Calculated properties

formula	space group	system	method	remark	result
Si(100)-(2×1) with the dangling bond of every dimer atom saturated by one H	-	surface Si atom (bonded to H and 2 Si, and to C of the adsorbate; 0.1 Å above the adsorbate-free surface's top heavy atom) beside reacted ZnMe2 (split into CH3Zn (on Si) and CH3 (on Si)), surface coverage 0.85 nm⁻²	r2SCAN on r2SCAN+rVV10 geometries	other products may be lower	Bader charge of Si (ground state) 1.35 e; Bader charge of Si (with the core hole, counting its charge) 0.06 e
amorphous TiO2 with 4.1 OH per nm²	-	tetrakis(dimethylamido)titanium adsorbed on a full inhibitor layer of bis(dimethylamino)dimethylsilane (bound by SiMe2(NMe2)2 + H* → SiC4H12N* + C2H7N; 2.0 per nm²), less one molecule per cell,, 1.46 nm² cell	transition-state theory on r2SCAN+rVV10	not checked against measurements; one patch of a glass that a learned potential made; with estimated vibrations	Arrhenius activation energy of molecular desorption (250 °C) 1.41 eV; log10 of the prefactor of molecular desorption in s⁻¹ (250 °C) 24.3; log10 of the rate constant of molecular desorption in s⁻¹ (150 °C) 7.5; log10 of the rate constant of molecular desorption in s⁻¹ (250 °C) 10.7; log10 of the rate constant of molecular desorption in s⁻¹ (350 °C) 12.9
AlCl3 adsorbed on bare zinc-blende ZnS(110)	-	molecularly adsorbed at 0.82 per nm²	ωB97M-V//r2SCAN+rVV10	the same calculation in r2SCAN+rVV10 missed its lab check; counts from the monomer, though the vapour can be largely dimers	adsorption energy (negative if bound) -2.03 eV
hexagonal zinc metal (Zn)	P6$_3$/mmc	I3 (T2) stacking fault on (0001)	RPBE on r2SCAN geometries	not checked against measurements	fault energy 76.5 mJ/m²
H_O defect, a single H in place of O, in a-InGaZnO$_4$	-	q = -1, H–Ga = 1.63 Å, H–In = 2.24 Å, nearest O at 2.49 Å from H	r2SCAN	a learned potential made the glass; this method's wavenumbers just missed their lab check	highest harmonic wavenumber of H 1661 cm-1; Bader charge of H -0.47 e
gas-phase addition of CH$_3$OH to MoOCl$_4$ to form Mo(CH$_3$O)(OH)Cl$_4$	-	-	ωB97M-V//ωB97X-D3(BJ)	not checked against measurements	reaction enthalpy at 298 K 18.7 kJ/mol; Gibbs energy of reaction at 100 °C and 1 bar 76.1 kJ/mol; Gibbs energy of reaction at 200 °C and 1 bar 91.8 kJ/mol; Gibbs energy of reaction at 300 °C and 1 bar 107.3 kJ/mol; Gibbs energy of reaction at 400 °C and 1 bar 122.6 kJ/mol
a free-standing (101) film of 5 cation layers cut from tetragonal (P42/nmc) Hf0.5Zr0.5O2	-	indexed on a 3.6 × 3.6 × 5.2 Å cell, Hf and Zr in alternate planes, at +3% biaxial strain, bare	r2SCAN+rVV10	the same calculation in HSE06 missed its lab check; it may have no barrier to the lower form; only metastable; the k-mesh can miss a band edge	ionisation energy (from the bulk band edge, polarization's positive face) 7.36 eV; ionisation energy (from the bulk band edge, polarization's negative face) 7.48 eV
a-SiO$_2$ (4.1 OH/nm²)	-	reaction O-H* + HfCl4 → O-HfCl3* + HCl at a full inhibitor layer of butanoic acid (bound by nPrCOOH + OH* → C4H7O2* + H2O; 3.4 per nm²), less one molecule per cell,, in-plane cell area 1.45 nm², pressure of the gas 10 Pa	transition-state theory on rev-vdW-DF2//r2SCAN+rVV10	not checked against measurements; an unconfirmed saddle; one patch of a glass that a learned potential made; the separated products may be too high; the slab has a lower form; with estimated vibrations	log10 of the net rate per site in s⁻¹, ignoring competing reactions (150 °C) 2.9; log10 of the net rate per site in s⁻¹, ignoring competing reactions (250 °C) 4.1; log10 of the net rate per site in s⁻¹, ignoring competing reactions (350 °C) 4.1
bare (110) face of tungsten	-	reaction Hf(NMe2)4 → C8H23HfN4* + H* (by C-H scission; Hf(NMe2)4 = tetrakis(dimethylamido)hafnium) at a full inhibitor layer of 1-hexyne (bound by BuCCH → C6H9* + ½ H2; 5.4 per nm²), less one molecule per cell,, 1.48 nm² periodic slab model	optB88-vdW//r2SCAN+rVV10	not checked against measurements	transition-state energy (relative to the separated reactants) 0.99 eV; activation barrier (from the adsorbed state) 1.74 eV; shift of the transition-state energy by the inhibitor (inhibited less uninhibited surface, each at its best site) 3.91 eV
MgCl$_2$(10$\bar{1}$4)	-	reaction Mg* + 2 Cl* + NMe3(g) → Mg vacancy + MgCl2(NMe3)(g) at a top Mg atom (originally bonded to 5 Cl), in-plane supercell area: 1.56 nm2	ωB97M-V//r2SCAN+rVV10	not checked against measurements	overall reaction energy per atom removed 2.00 eV
isolated Co adatom on 1 ML pseudomorphic Ni/Co(0001)	-	-	r2SCAN+rVV10	this method missed its lab check on metal adatoms; the added element's arrangement is assumed	adsorption energy from the free atom (negative if bound) -3.493 eV
the gas-phase reaction InH2Me → InH + CH4	-	-	CCSD(T)//PBE0-D3(BJ)	not checked against measurements	activation enthalpy at 298 K (one step) 226.2 kJ/mol
bare (111) face of rhodium	-	reaction HfCl4 → HfCl3* + Cl*, 0.99 nm² periodic slab model	r2SCAN+rVV10	this method missed its lab check on barriers; r2SCAN+rVV10's magnetism here may be an artefact	activation barrier (from the adsorbed state) 0.21 eV; transition-state energy (relative to the separated reactants) -2.47 eV
a-Si$_3$N$_4$ surface bearing 4.3 NH$_2$ groups and 4.3 NH groups per nm²	-	reaction Si(OH)(OtBu)3 → C12H27O4Si* + H* (by O-H scission, opening one of the surface's Si-N bonds; Si(OH)(OtBu)3 = tris(tert-butoxy)(hydroxy)silane), 1.16 nm² periodic slab model	r2SCAN+rVV10	this method missed its lab check on barriers; a lower path may exist; crowded by its periodic images; its edge-sharing tetrahedra may be unusually reactive; one patch of a glass that a learned potential made; the slab has a lower form	activation barrier (from the adsorbed state) 0.91 eV; transition-state energy (relative to the separated reactants) -0.53 eV
C$_2$H$_4$ on the C$_2$H$_5$-modified CuAl$_2$(001) slab (θ phase, aluminum termination, initial C$_2$H$_5$ surface density 4.1 per nm²)	-	periodic surface cell of 1.46 square nanometres	rev-vdW-DF2	the surface itself rearranges	shortest bond from adsorbate C to surface Al 2.00 Å; longest C-H bond length within the adsorbate 1.11 Å; C-C bond length within the adsorbate 1.54 Å
pristine CoSi$_2$(111) terminated by a complete Si–Co–Si triple layer	-	I atom (bonded to H, and to Co of the surface) of intact adsorbed HI, surface coverage 0.91 nm⁻²	r2SCAN ΔSCF on r2SCAN+rVV10 geometries	its lab check passed, but had no case like this; at best metastable, as a reacted form is lower	core-level I 3d5/2 binding energy (from the Fermi level, calibrated to one measured line) 620.81 eV
amorphous HfO2 with 6.7 F per nm²	-	C atom (in C2H3O2; bonded to 3 H and C) of reacted acetic acid (split into C2H3O2 (on Hf) and H (on O)), coverage 0.84 per nm²	r2SCAN ΔSCF on r2SCAN+rVV10 geometries	not checked against measurements; one small patch, and a learned potential made the glass; the surface is metastable, as it has a lower form; other products may be lower	core-level C 1s binding-energy shift (relative to C bonded to 3 H and C in gaseous AcOH) -0.47 eV; initial-state part of the C 1s shift (relative to C bonded to 3 H and C in gaseous AcOH) 0.59 eV; final-state (screening) part of the C 1s shift (relative to C bonded to 3 H and C in gaseous AcOH) -1.06 eV
gas-phase reaction GeHMe3 → GeHMe2 + Me	-	-	PBE0-D3(BJ)	-	bond dissociation enthalpy at 298 K 326.0 kJ/mol; reaction entropy at 298 K and 1 bar 169 J/(mol K)
dissociation of adsorbed SiBrN(CH$_3$)$_2$ into adsorbed N(CH$_3$)$_2$ and SiBr on the Si-terminated NbSi$_2$(10$\bar{1}$2) surface	-	-	rev-vdW-DF2	-	N-Si distance in the transition state (breaking bond) 2.71 Å; magnitude of the transition state's imaginary frequency (rigid slab) 129 cm-1; net Bader charge on the adsorbate in the transition state -0.90 e; zero-point correction to the forward barrier -0.04 eV
AlH(CH$_2$CHCH$_2$)* dissociation into AlH* and CH$_2$CHCH$_2$* on the RhAl(110) surface	-	-	non-spin-polarized r2SCAN+rVV10//rev-vdW-DF2	the same calculation in rev-vdW-DF2 missed its lab check; these minima needn't be the lowest	forward barrier from the local minimum just before the transition state 0.784 eV; reverse barrier from the local minimum just after the transition state 0.440 eV
Ga$_2$O$_3$ in the amorphous phase	-	O atom (neighbours Ga at 1.85 Å (which has 5 O), Ga at 1.87 Å (4 O), Ga at 1.92 Å (5 O)), no defects, quench #3, broadening = 1 eV, energy calibrated to expt. ZnO peak	LAK with a full core hole on r2SCAN geometries	such values missed their lab check; a learned potential made the glass	onset of the O K-edge absorption (where the cross-section reaches 0.25 Mb) 532.68 eV; centroid of the O K-edge absorption (over 528 to 548 eV) 538.96 eV; peak energy of the O K-edge absorption (1st of 4 peaks) 534.4 eV; peak energy of the O K-edge absorption (2nd of 4 peaks) 537.1 eV; peak energy of the O K-edge absorption (3rd of 4 peaks) 539.1 eV; peak energy of the O K-edge absorption (4th of 4 peaks) 541.4 eV
gas-phase reaction RhCp(CO)(CNMe) → RhCp(CNMe) + CO	-	CNMe: methyl isocyanide	a collision-limit estimate on ωB97M-V//PBE0-D3(BJ)	not checked against measurements; a ground state's spin is unsure	log10 of an upper bound on the high-pressure rate constant in s⁻¹ (200 °C) -5.8; log10 of an upper bound on the high-pressure rate constant in s⁻¹ (300 °C) -1.6; log10 of an upper bound on the high-pressure rate constant in s⁻¹ (400 °C) 1.4
gaseous Ga(nPr)3	-	-	PBE0-D3(BJ)	-	dipole moment 0.22 D; HOMO energy -6.77 eV; calculated HOMO-LUMO gap 6.29 eV; zero-point energy 734.3 kJ/mol; standard entropy at 298 K 507 J/(mol K); harmonic wavenumber of the strongest infrared band 3028 cm-1
amorphous indium gallium zinc oxide with an atomic ratio of In:Ga:Zn = 1:2:1	-	In atom (with a share of the trapped electrons; neighbours O at 2.15, 2.15 and 2.15 Å; nearest metal Ga at 2.67 Å; 2.5 Å from the defect) at interstitial H (charge -1; as a hydroxyl; nearest metals Ga at 2.4 Å, In at 2.5 Å, Ga at 3.0 Å, In at 3.3 Å and Ga at 3.3 Å)	r2SCAN ΔSCF	not checked against measurements; a learned potential made the glass; metals trap two of the electrons, and in HSE06 such forms are almost never as stable as charge +1; includes a lasting rearrangement of the glass; without the cell's charged background, about 0.2 eV higher per unit of positive charge	core-level In 3d binding-energy shift (relative to its element's mean in the defect-free film) -0.06 eV
CH$_3$C* → CH$_3$* + C* on Si-terminated IrSi(011) (b < a < c setting)	-	-	harmonic transition-state theory on r2SCAN+rVV10//rev-vdW-DF2	the same calculation in rev-vdW-DF2 missed its lab check on barriers	log10 of the forward rate constant in s⁻¹ (200 °C) -8.8; log10 of the forward rate constant in s⁻¹ (300 °C) -5.0; log10 of the forward rate constant in s⁻¹ (400 °C) -2.3; log10 of the backward rate constant in s⁻¹ (300 °C, per site at unit coverages) -3.4
dissociative electron attachment to gas-phase Sc(SH)$_3$ producing Sc(SH)$_2$⁻ and SH	-	-	CCSD(T)//ωB97X-D3(BJ)	not checked against measurements	thermochemical threshold energy at 0 K 2.47 eV
tetragonal tin monophosphide	-	monocrystalline with (101) top facet, current flow along [010], zero surface specularity	r2SCAN + a Boltzmann size-effect model	not checked against measurements; its bulk resistivity comes from a calculation that missed its lab check	thin-film resistivity at 295 K (5 nm thick) 18.3 μΩ cm; thin-film resistivity at 295 K (10 nm thick) 12.1 μΩ cm; thin-film resistivity at 295 K (20 nm thick) 8.87 μΩ cm
freestanding ($\bar{1}$11)-oriented monoclinic HfO$_2$ (P21/c) thin film with a thickness of 6 cation layers	-	bare, defects per 44 Å²: 2 Gd on Hf and 1 V_O, dopant position: middle layers	PBEsol on r2SCAN+rVV10 geometries	not checked against measurements	solution energy (taking up bixbyite Gd2O3 and giving off monoclinic HfO2) 0.770 eV per Gd; magnitude of the change on doping in the vacuum-level step 0.51 eV
gaseous CF3	-	-	PBE0-D3(BJ)	-	C-F distance (centre to ligand) 1.313 Å; intrinsic atomic orbital charge on the central C 0.79 e; Bader charge on the central C 1.95 e
gaseous AuS⁺	-	triplet, cation of: gold monosulfide	B2GP-PLYP-D3(BJ)//ωB97X-D3(BJ)	the singlet is spin-contaminated, so the true gap is probably about twice this	electronic energy of the singlet relative to the triplet 0.41 eV
O vacancy with added H near the amorphous HfO$_2$/amorphous InGaZnO$_4$ interface	-	1.0 Å into the a-InGaZnO$_4$ from interface 1	HSE06	one site in one model; one charge is only metastable; the passivant doesn't stay bonded at the defect; includes a wider rearrangement of the stack; this method missed its lab check	transition level above valence band of amorphous InGaZnO4 (+3/+2) 4.36 eV
gas-phase ligand exchange SiH3N(CH3)2 + Al(CH3)3 → SiH3CH3 + Al(N(CH3)2)(CH3)2	-	-	CCSD(T)//ωB97X-D3(BJ)	not checked against measurements	reaction enthalpy at 298 K -51.0 kJ/mol